Hf$_{0.5}$Zr$_{0.5}$O$_2$ (orthorhombic, (100) orientation) on SiO$_2$ (amorphous), Hf atom (bonded to 6 O at 1.97 to 2.70 Å and 1 N at 2.05 Å; bonded to the added N; 1.3 Å into the orthorhombic Hf0.5Zr0.5O2 from the interface) at an O vacancy with added N (charge -1; 0.3 Å into the orthorhombic Hf0.5Zr0.5O2 from the interface) in a stack | HSE06 hybrid DFT (remark: one small model of the interface; the alloy is an ordered stand-in) | IAO partial charge on Hf in the ground state 1.50 e